Calculated properties

At the r²SCAN+rVV10 shifted to the HSE06 gap level, Ba2AtBrF2 [P4mm] shows a refractive index at long wavelengths of 1.88, an electronic permittivity of 3.52, a refractive index at 589 nm of 1.92, a birefringence at long wavelengths of 0.023, a birefringence at 589 nm of 0.025 and a Abbe number of 31. According to r²SCAN+rVV10 shifted to the HSE06 gap, C16H11Cl4CsO6 [P-1] has a refractive index at long wavelengths of 1.72, an electronic permittivity of 2.95, a refractive index at 589 nm of 1.75, a birefringence at long wavelengths of 0.367, a birefringence at 589 nm of 0.407 and a Abbe number of 26. According to r²SCAN+U shifted to the HSE06 gap, MoP2O7 [Pa-3] has a refractive index at long wavelengths of 1.79, an electronic permittivity of 3.21, a refractive index at 589 nm of 1.81, an onset of direct absorption at 1 per μm of 1.73 eV, a theoretical onset above band gap of 0.02 eV and an onset of direct absorption at 10 per μm of 3.53 eV. At the r²SCAN+rVV10 shifted to the HSE06 gap level, C10H12Br4CuN2 [C2/c] shows a refractive index at long wavelengths of 1.81, an electronic permittivity of 3.28, a refractive index at 589 nm of 1.93, a birefringence at long wavelengths of 0.137, a birefringence at 589 nm of 0.177 and an onset of direct absorption at 1 per μm of 2.25 eV. At the r²SCAN+U shifted to the HSE06 gap level, VLiRb2Cl6 [C2/m] shows a refractive index at long wavelengths of 1.73, an electronic permittivity of 2.98, a refractive index at 589 nm of 1.76, a birefringence at long wavelengths of 0.012, a birefringence at 589 nm of 0.015 and a Abbe number of 27. At the r²SCAN+U shifted to the HSE06 gap level, PbGa2UBr8 [P2/m] shows a refractive index at long wavelengths of 2.04, an electronic permittivity of 4.17, a refractive index at 589 nm of 2.21, a birefringence at long wavelengths of 0.174, a birefringence at 589 nm of 0.320 and an onset of direct absorption at 1 per μm of 2.23 eV. According to r²SCAN shifted to the HSE06 gap, V5TlS8 [Cm] has a refractive index at long wavelengths of 3.43, an electronic permittivity of 11.8, a refractive index at 589 nm of 3.38, a birefringence at long wavelengths of 0.276, a birefringence at 589 nm of 0.659 and an onset of direct absorption at 1 per μm of 1.48 eV. According to r²SCAN+rVV10 shifted to the HSE06 gap, GdCl4 [C2/m] has a refractive index at long wavelengths of 1.72, an electronic permittivity of 2.96, a refractive index at 589 nm of 1.75, a birefringence at long wavelengths of 0.153, a birefringence at 589 nm of 0.167 and a Abbe number of 39. According to r²SCAN shifted to the HSE06 gap, Ta2LiNaSe4 [P-3m1] has a refractive index at long wavelengths of 3.34, an electronic permittivity of 11.2, a refractive index at 589 nm of 4.48, a birefringence at long wavelengths of 0.713, a birefringence at 589 nm of 1.516 and an onset of direct absorption at 1 per μm of 1.73 eV. At the r²SCAN shifted to the HSE06 gap + SOC level, BiCs3Cl6 [C2/c] shows a refractive index at long wavelengths of 1.81, an electronic permittivity of 3.27, a refractive index at 589 nm of 1.87, a birefringence at long wavelengths of 0.016, a birefringence at 589 nm of 0.018 and a Abbe number of 18. Measurements on BiCs3Cl6 (C2/c) find a refractive index of 1.754 (at 589 nm, greatest principal value). According to r²SCAN shifted to the HSE06 gap + SOC, Bi3AlO6 [Cmc21] has a refractive index at long wavelengths of 2.39, an electronic permittivity of 5.71, a refractive index at 589 nm of 2.53, a birefringence at long wavelengths of 0.034, a birefringence at 589 nm of 0.039 and a Abbe number of 12. At the r²SCAN+rVV10 shifted to the HSE06 gap level, C12H10HgSe2 [P21/c] shows a refractive index at long wavelengths of 2.06, an electronic permittivity of 4.26, a refractive index at 589 nm of 2.17, a birefringence at long wavelengths of 0.241, a birefringence at 589 nm of 0.294 and a Abbe number of 13. At the r²SCAN+rVV10 shifted to the HSE06 gap level, TlBr2 [I41/a] shows a refractive index at long wavelengths of 2.13, an electronic permittivity of 4.54, a refractive index at 589 nm of 2.32, a birefringence at long wavelengths of 0.024, a birefringence at 589 nm of 0.005 and an onset of direct absorption at 1 per μm of 2.52 eV. According to r²SCAN+U shifted to the HSE06 gap, Mn2O9P2 [Pnma] has a refractive index at long wavelengths of 2.08, an electronic permittivity of 4.34, a refractive index at 589 nm of 2.28, a birefringence at long wavelengths of 0.141, a birefringence at 589 nm of 0.238 and an onset of direct absorption at 1 per μm of 2.19 eV. At the r²SCAN+rVV10 shifted to the HSE06 gap level, C8H7Cl2N3S [P-1] shows a refractive index at long wavelengths of 1.95, an electronic permittivity of 3.79, a refractive index at 589 nm of 2.08, a birefringence at long wavelengths of 0.758, a birefringence at 589 nm of 1.011 and an onset of direct absorption at 1 per μm of 3.28 eV. According to r²SCAN+rVV10 shifted to the HSE06 gap, MoSe4Br [P-1] has a refractive index at long wavelengths of 3.07, an electronic permittivity of 9.41, a refractive index at 589 nm of 3.71, a birefringence at long wavelengths of 0.564, a birefringence at 589 nm of 1.033 and an onset of direct absorption at 1 per μm of 2.09 eV. At the r²SCAN shifted to the HSE06 gap level, Bi2Se3O10 [C2/c] shows a refractive index at long wavelengths of 2.00, an electronic permittivity of 3.99, a refractive index at 589 nm of 2.04, a birefringence at long wavelengths of 0.123, a birefringence at 589 nm of 0.132 and a Abbe number of 30. At the r²SCAN+rVV10 shifted to the HSE06 gap level, MgBr2·2H2O [C2/m] shows a refractive index at long wavelengths of 1.68, an electronic permittivity of 2.82, a refractive index at 589 nm of 1.70, a birefringence at long wavelengths of 0.080, a birefringence at 589 nm of 0.082 and a Abbe number of 44. According to r²SCAN shifted to the HSE06 gap, Cu2YGdO2Se2 [P4mm] has a refractive index at long wavelengths of 2.60, an electronic permittivity of 6.78, a refractive index at 589 nm of 2.80, a birefringence at long wavelengths of 0.085, a birefringence at 589 nm of 0.138 and an onset of direct absorption at 1 per μm of 2.49 eV. At the r²SCAN+rVV10 shifted to the HSE06 gap level, C15H15N3O3S [P-1] shows a refractive index at long wavelengths of 1.78, an electronic permittivity of 3.17, a refractive index at 589 nm of 1.83, a birefringence at long wavelengths of 0.276, a birefringence at 589 nm of 0.325 and a Abbe number of 20. According to r²SCAN shifted to the HSE06 gap, BaCu2Ge3O9·H2O [Cmcm] has a refractive index at long wavelengths of 1.81, an electronic permittivity of 3.29, a refractive index at 589 nm of 1.84, a birefringence at long wavelengths of 0.048, a birefringence at 589 nm of 0.058 and a Abbe number of 33. At the r²SCAN+rVV10 shifted to the HSE06 gap level, AuAgS [P21/m] shows a refractive index at long wavelengths of 3.04, an electronic permittivity of 9.22, a refractive index at 589 nm of 3.56, a birefringence at long wavelengths of 0.570, a birefringence at 589 nm of 1.008 and an onset of direct absorption at 1 per μm of 0.87 eV. According to r²SCAN shifted to the HSE06 gap, V2Bi4O11 [P21/c] has a refractive index at long wavelengths of 2.33, an electronic permittivity of 5.43, a refractive index at 589 nm of 2.44, a birefringence at long wavelengths of 0.030, a birefringence at 589 nm of 0.039 and a Abbe number of 17. Experiment gives Bi2VO5.5 (alloy) a refractive index of 2.4 (film, at 532 nm). According to r²SCAN+rVV10 shifted to the HSE06 gap, Ra2BrCl3 [P-4m2] has a refractive index at long wavelengths of 1.71, an electronic permittivity of 2.94, a refractive index at 589 nm of 1.74, a birefringence at long wavelengths of 0.001, a birefringence at 589 nm of 0.001 and a Abbe number of 45.